[r²SCAN+rVV10] amorphous LaAlO3, reaction La-O + H2 → La-H + H-O of one molecule with one La-O bond, at one 2.4 Å bond picked for a low transition state, with the attacked La bonded to 7 O, and the leaving O to 1 Al and 2 La at angles of 102° and 125° to the bond (remark: not checked against measurements; a learned potential made the glass; the search is unsure in glasses with a metal): E(pre-reaction complex) − E(empty glass) − E(free molecule) = 0.28 eV
[rev-vdW-DF2 on r²SCAN+rVV10 geometries] hydrogenated amorphous silicon, with 10% H (modelled as H12Si108), reaction Si-Si + CH3OH → Si-OCH3 + H-Si of one molecule with one Si-Si bond, at one 2.47 Å bond picked for a low transition state, with the attacked Si bonded to 4 Si, and the leaving Si to 4 Si at angles of 102°, 104° and 135° to the bond (remark: not checked against measurements; a learned potential made the glass; other bonds change too; some cells of the glass have a lower form): E(pre-reaction complex) − E(empty glass) − E(free molecule) = -0.42 eV
[r²SCAN+rVV10] amorphous SiBCN with 8% H (modelled as Si28B24N54C8H10), reaction B-N + CH3OH → B-OCH3 + H-N of one molecule with one B-N bond, at one 1.46 Å bond picked for a low transition state, with the attacked B bonded to 2 N and 1 C, and the leaving N to 1 B and 2 Si at angles of 109° and 114° to the bond (remark: not checked against measurements; the glass is a bond-switching model; this glass's gap and easiest reactions may be those of defects): E(pre-reaction complex) − E(empty glass) − E(free molecule) = -0.74 eV
[r²SCAN+rVV10] a-GeSe, reaction Ge-Ge + HF → Ge-F + H-Ge of one molecule with one Ge-Ge bond, single Ge–Ge bond (2.62 Å) chosen for a low TS energy, attacked Ge with 2 Se and 2 Ge neighbours, leaving Ge with 1 Se and 2 Ge neighbours at angles of 81° and 101° to the bond (remark: not checked against measurements; a learned potential made the glass): E(pre-reaction complex) − E(empty glass) − E(free molecule) = 0.22 eV
[rev-vdW-DF2 on r²SCAN+rVV10 geometries] hydrogenated a-SiC containing 42 atom % H (Si40C44H60 supercell), reaction Si-H + HBr → Si-Br + H2 of one molecule with one Si-H bond, at one 1.49 Å Si–H bond selected for a low transition-state energy, attacked Si coordinated by 1 H and 3 C, leaving H by 1 Si (remark: not checked against measurements; the glass is a bond-switching model): E(pre-reaction complex) − E(empty glass) − E(free molecule) = 0.04 eV
[PBE0-D3(BJ) on r²SCAN+rVV10 geometries] a-InGaZnO4, reaction In-O + H2 → In-H + H-O of one molecule with one In-O bond, for one 2.19 Å In–O linkage taken as typical, its attacked In having 6 bonds to O and its outgoing O bridging 4 In at 108°, 112° and 139° to the linkage (remark: not checked against measurements; a learned potential made the glass; the search is unsure in glasses with a metal): E(pre-reaction complex) − E(empty glass) − E(free molecule) = 0.66 eV
[PBE0-D3(BJ) on r²SCAN+rVV10 geometries] borophosphosilicate glass with three B and two P to 14 Si (modelled as Si28B6P4O75), reaction B-O + H2S → B-SH + H-O of one molecule with one B-O bond, at one 1.37 Å bond picked for a low transition state, with the attacked B bonded to 3 O, and the leaving O to 1 B and 1 Si at an angle of 118° to the bond (remark: not checked against measurements; the glass is a bond-switching model): E(pre-reaction complex) − E(empty glass) − E(free molecule) = -0.50 eV
[PBE0-D3(BJ) on r²SCAN+rVV10 geometries] carbon-doped oxide (SiCOH) with one CH3 per Si (amorphous Si22C22O33H66 model), reaction Si-CH3 + CH3OH → Si-OCH3 + CH4 of one molecule with one Si-CH3 bond, site selected as typical, Si–C distance 1.84 Å, first shell of 3 O and 1 C for the attacked Si, 3 H and 1 Si for the leaving C, Si–C–neighbor angles 110°, 111°, 113° (remark: not checked against measurements; the glass is a bond-switching model): E(pre-reaction complex) − E(empty glass) − E(free molecule) = -0.19 eV
[rev-vdW-DF2 on r²SCAN+rVV10 geometries] amorphous SiOCN with 11% H (modelled as Si40O40N18C10H14), reaction Si-C + HBr → Si-Br + H-C of one molecule with one Si-C bond, at one 1.88 Å bond picked as typical, with the attacked Si bonded to 2 O, 1 N and 1 C, and the leaving C to 2 H and 2 Si at angles of 106°, 106° and 129° to the bond (remark: not checked against measurements; the glass is a bond-switching model): E(pre-reaction complex) − E(empty glass) − E(free molecule) = -0.54 eV
[rev-vdW-DF2 on r²SCAN+rVV10 geometries] fluorosilicate glass (SiOF) with 7% F (modelled as Si36F8O68), reaction Si-O + HBr → Si-Br + H-O of one molecule with one Si-O bond, at one 1.59 Å bond picked as typical, with the attacked Si bonded to 1 F and 3 O, and the leaving O to 2 Si at an angle of 153° to the bond (remark: not checked against measurements; the glass is a bond-switching model): E(pre-reaction complex) − E(empty glass) − E(free molecule) = -0.18 eV
[r²SCAN on r²SCAN+rVV10 geometries] a-MgSiO3, reaction Mg-O + H2 → Mg-H + H-O of one molecule with one Mg-O bond, one representative bond of length 2.21 Å between the attacked Mg (bound to 5 O) and the departing O (bound to 2 Si and 1 Mg, at 90° and 120° to the bond) (remark: not checked against measurements; a learned potential made the glass; other bonds change too; the search is unsure in glasses with a metal): E(pre-reaction complex) − E(empty glass) − E(free molecule) = 0.05 eV
[rev-vdW-DF2 on r²SCAN+rVV10 geometries] non-crystalline SiO2 with 1 mol of OH per 6 mol of Si (simulation cell Si36O75H6), reaction Si-O + CH3OH → Si-OCH3 + H-O of one molecule with one Si-O bond, for cleavage of one 1.63 Å bond selected for a low transition-state energy, where the attacked Si has 4 O neighbors and the departing O has 2 Si neighbors, with an Si–O–Si angle of 138° (remark: not checked against measurements; the glass is a bond-switching model): E(pre-reaction complex) − E(empty glass) − E(free molecule) = -0.51 eV
[rev-vdW-DF2 on r²SCAN+rVV10 geometries] amorphous Hf2Si2O5N2, reaction Hf-N + H2 → Hf-H + H-N of one molecule with one Hf-N bond, at one 2.46 Å bond picked as typical, with the attacked Hf bonded to 5 O and 3 N, and the leaving N to 1 Si and 3 Hf at angles of 94°, 94° and 127° to the bond (remark: not checked against measurements; a learned potential made the glass; the search is unsure in glasses with a metal): E(pre-reaction complex) − E(empty glass) − E(free molecule) = 1.04 eV
[r²SCAN on r²SCAN+rVV10 geometries] amorphous SiOₓ with x = 1.75 (modelled as Si40O70), reaction Si-Si + HCl → Si-Cl + H-Si of one molecule with one Si-Si bond, at one 2.35 Å bond picked for a low transition state, with the attacked Si bonded to 3 O and 1 Si, and the leaving Si to 3 O and 1 Si at angles of 105°, 112° and 116° to the bond (remark: not checked against measurements; the glass is a bond-switching model): E(pre-reaction complex) − E(empty glass) − E(free molecule) = -0.22 eV
[r²SCAN on r²SCAN+rVV10 geometries] amorphous hydrogenated silicon-rich nitride (SiN:H) with 13 atomic percent hydrogen (simulation cell Si52N56H16), reaction Si-H + HBr → Si-Br + H2 of one molecule with one Si-H bond, at one 1.48 Å Si–H bond selected for a low transition-state energy, attacked Si coordinated by 1 H and 3 N, leaving H by 1 Si (remark: not checked against measurements; the glass is a bond-switching model): E(pre-reaction complex) − E(empty glass) − E(free molecule) = -0.06 eV
[r²SCAN on r²SCAN+rVV10 geometries] a-Zr2Al2O7, reaction Zr-O + HBr → Zr-Br + H-O of one molecule with one Zr-O bond, at a representative 2.19 Å Zr–O bond, with the attacked Zr coordinated by 7 O, and the leaving O by 1 Al and 3 Zr at 101°, 105° and 114° to that bond (remark: not checked against measurements; a learned potential made the glass; other bonds change too; the search is unsure in glasses with a metal): E(pre-reaction complex) − E(empty glass) − E(free molecule) = 4.45 eV
[r²SCAN on r²SCAN+rVV10 geometries] a-SiCN:H (21 at.% H, Si46N32C26H28), reaction Si-H + HBr → Si-Br + H2 of one molecule with one Si-H bond, at one 1.49 Å bond picked for a low transition state, with the attacked Si bonded to H at 1.49, N at 1.81, C at 1.94 and C at 2.13 Å, and the leaving H to 1 Si (remark: not checked against measurements; the glass is a bond-switching model; this glass's gap and easiest reactions may be those of defects): E(pre-reaction complex) − E(empty glass) − E(free molecule) = -0.16 eV
[r²SCAN+rVV10] porous organosilicate glass (SiCOH) with a CH3:Si ratio of 2:3 (Si27C18O45H54 model), reaction Si-CH3 + CH3OH → Si-OCH3 + CH4 of one molecule with one Si-CH3 bond, site selected as typical, Si–C distance 1.84 Å, first shell of 3 O and 1 C for the attacked Si, 3 H and 1 Si for the leaving C, Si–C–neighbor angles 109°, 111°, 112° (remark: not checked against measurements; the glass is a bond-switching model): E(pre-reaction complex) − E(empty glass) − E(free molecule) = -0.52 eV
[PBE0-D3(BJ) on r²SCAN+rVV10 geometries] a-Si2N2O, reaction Si-N + CH3OH → Si-OCH3 + H-N of one molecule with one Si-N bond, one 1.72 Å bond picked for low TS energy and forming Si–N–Si angles of 87° and 122°, with 1 O and 3 N on the attacked Si and 3 Si on the leaving N (remark: not checked against measurements; a learned potential made the glass): E(pre-reaction complex) − E(empty glass) − E(free molecule) = -0.18 eV
[r²SCAN+rVV10] a-TiSi2O6, reaction Si-O + H2O → Si-OH + H-O of one molecule with one Si-O bond, one representative bond, r = 1.61 Å, attacked atom Si (neighbors O ×4), leaving atom O (neighbors Si ×1, Ti ×1, bond angle 139°) (remark: not checked against measurements; a learned potential made the glass; other bonds change too; the search is unsure in glasses with a metal; counted from a lower form of the glass): E(pre-reaction complex) − E(empty glass) − E(free molecule) = -0.55 eV
[PBE0-D3(BJ) on r²SCAN+rVV10 geometries] a-TeO2, reaction Te-O + NH3 → Te-NH2 + H-O of one molecule with one Te-O bond, for cleavage of one 1.95 Å bond selected for a low transition-state energy, where the attacked Te has 4 O neighbors and the departing O has 2 Te neighbors, with an Te–O–Te angle of 134° (remark: not checked against measurements; a learned potential made the glass): E(pre-reaction complex) − E(empty glass) − E(free molecule) = 0.03 eV
[r²SCAN+rVV10] a-GeS2, reaction S-S + HCl → S-Cl + H-S of one molecule with one S-S bond, representative site, S–S bond 2.06 Å, attacked S bound to 1 S and 1 Ge, leaving S bound to 1 S and 1 Ge at 95° to the bond (remark: not checked against measurements; a learned potential made the glass): E(pre-reaction complex) − E(empty glass) − E(free molecule) = -0.14 eV
[r²SCAN on r²SCAN+rVV10 geometries] a-In2O3, reaction In-O + NH3 → In-NH2 + H-O of one molecule with one In-O bond, for one 2.24 Å In–O linkage taken as typical, its attacked In having 6 bonds to O and its outgoing O bridging 4 In at 99°, 100° and 103° to the linkage (remark: not checked against measurements; a learned potential made the glass; other bonds change too; the search is unsure in glasses with a metal; includes a lasting rearrangement of the glass): E(pre-reaction complex) − E(empty glass) − E(free molecule) = 2.28 eV
[r²SCAN on r²SCAN+rVV10 geometries] SiOₓ glass (x = 1.5, simulated as Si44O66), reaction Si-Si + H2 → Si-H + H-Si of one molecule with one Si-Si bond, typical homopolar bond of 2.34 Å, target Si with 2 O and 2 Si neighbours, departing Si with 4 Si neighbours making 96°, 97°, 104° with the bond (remark: not checked against measurements; the glass is a bond-switching model): E(pre-reaction complex) − E(empty glass) − E(free molecule) = 0.44 eV